First-principles data

rev-vdW-DF2//r2SCAN+rVV10 predicts that the reaction OH* + tBuOH → OtBu* + H2O (surface group's replacement) on hydroxylated wurtzite ZnO(0001), with 5.6 bridging OH per nm² (1.08 nm² cell) (remark: not checked against measurements; no saddle was found; the barrier from the intact adsorbed state is unknown; the polar slab has an unscreened field; the product isn't quite the equation's) has an overall reaction barrier, maximum energy rise from any state to a subsequent state, including product desorption of 1.22 eV.
BEEF-vdW on rescaled rev-vdW-DF2 geometries gives out-diffusion of hydrogen at the (101̄1) face of ruthenium (H_sub → H_ads between lowest-energy sites, starting depth ≤ 2.15 Å, weakest-bound of 10 adatoms per cell (15.1 nm⁻²), the rest coadsorbed) (remark: not checked against measurements; the saddle leads to a state with another adatom moved) a ZPE-uncorrected overall barrier of 0.42 eV.
rev-vdW-DF2//r2SCAN+rVV10 predicts that the etch step *Ga + *AsH2 + HF(g) → *Ga-F + AsH3(g) (HF turning AsH2 into AsH3, with its F going to Ga; once the site has reacted with 2 HF) on bare In₀.₅Ga₀.₅As(110) slab (cell area 1.46 nm²) (remark: not checked against measurements; a better way to the gas may need less; a higher saddle may lie on the way; the alloy is an ordered stand-in; the saddle covers only a later part of the step) has an effective barrier (largest energy rise from an earlier to a later state along the pathway, including desorption) of 1.07 eV.
ωB97M-V//r2SCAN+rVV10 gives the ligand transfer F* + Al(CH3)3 → CH3* + AlF(CH3)2, which hands CH3 to a top Hf atom (originally bonded to 6 F; already with 2 CH3 in place of as many F) on HfF4(100) (1.52 nm² cell) (remark: r2SCAN+rVV10 missed its lab check on barriers; a higher saddle may lie on the way; a lower path may exist; the barrier may be largely the molecule's release from another site; the ligand ends on another atom; the product has a lower form; the saddle covers only part of the step; the saddle may be that of another motion) an overall activation energy with desorption included, taken as the largest climb from any state to a later one of 2.74 eV.
rev-vdW-DF2 predicts that near-surface F out-diffusion in tetragonal WSi₂(112) (Si-terminated) (F_sub → F_ads between lowest-energy sites, starting depth ≤ 2.15 Å, weakest-bound of 4 adatoms per cell (4.8 nm⁻²), the rest coadsorbed) (remark: not checked against measurements; a host atom moved far off its site; the saddle leads to a state with another adatom moved) has a ZPE-uncorrected overall barrier of 1.00 eV, a shift in activation energy due to zero-point vibrations of -0.02 eV and a ν0(300 °C) of 6e+12 s⁻¹.
HSE06-D3(BJ)//r2SCAN+rVV10 predicts that the ligand transfer F* + GaCl3 → Cl* + GaFCl2, which hands Cl to a top Al atom (originally bonded to 2 O and 2 F) on fluorine-passivated α-Al₂O₃(0001) with 10.2 fluorine atoms per nm² (1.37 nm² supercell) (remark: r2SCAN+rVV10 missed its lab check on barriers; a higher saddle may lie on the way; a more strongly bound state lies off this path; the starting site has a lower form) has an overall activation energy with desorption included, taken as the largest climb from any state to a later one of 1.67 eV.
BEEF-vdW on rescaled rev-vdW-DF2 geometries gives O penetration into CoSi(100) (Co/Si termination) (4 O adatoms per cell (5.1 per nm²), the least tightly bound one going from its lowest-energy adsorbed state to its lowest-energy absorbed state up to 2.15 Å deep, the rest staying on the surface) (remark: not checked against measurements; the saddle leads to a state with another adatom moved) a ZPE-uncorrected overall barrier of 1.89 eV.
RPBE on rescaled rev-vdW-DF2 geometries gives O penetration into NiAl(110) (Al/Ni termination) (4 O adatoms per cell (5.7 per nm²), the least tightly bound one going from its lowest-energy adsorbed state to its lowest-energy absorbed state up to 2.15 Å deep, the rest staying on the surface) (remark: not checked against measurements; metastable, as a structure with another adatom moved lies lower; the saddle leads to a state with another adatom moved) a ZPE-uncorrected overall barrier of 1.90 eV.
r2SCAN+rVV10 predicts that the etch step *Ga + *SbH2 + HBr(g) → *Ga-Br + SbH3(g) (HBr turning SbH2 into SbH3; once the site has reacted with 2 HBr) on bare GaSb(110) (1.58 nm² cell) (remark: not checked against measurements; a better way to the gas may need less; a higher saddle may lie on the way; the barrier may be largely the molecule's release from another site; the saddle covers only a later part of the step) has an effective barrier (largest energy rise from an earlier to a later state along the pathway, including desorption) of 1.10 eV.
ωB97M-V//r2SCAN+rVV10 gives the reaction O-H* + O-Hf(NMe2)3* → (O)2Hf(NMe2)2* + HNMe2 (later ligand exchange; following O-H* + Hf(NMe2)4 → O-Hf(NMe2)3* + HNMe2; the grafted Hf is bonded to one O and one OH of the surface) on amorphous Ta2O5 with 4.7 OH per nm² (1.27 nm² cell) (remark: r2SCAN+rVV10 missed its lab check on barriers; one patch of a glass that a learned potential made; the path ends above the lowest product, and the step's own rise may be far lower; the starting surface has a lower form) an overall reaction barrier, maximum energy rise from any state to a subsequent state, including product desorption of 1.86 eV.